DFT results

Crystal  Case  Theory  Remark  TS energy shift, covered minus clean surface, gas-referenced [eV]
the reaction CH3CH2OH* → CH2CH2OH* + H* on Mo(110) precovered with 4.5 N(CH3)2 per nm²  1.12 nm² cell  r2SCAN+rVV10//rev-vdW-DF2  the same calculation in rev-vdW-DF2 missed its lab check on clean surfaces' barriers; the layer rearranges into a higher form than its reference, and a lower one may exist; it binds differently on the clean surface  1.07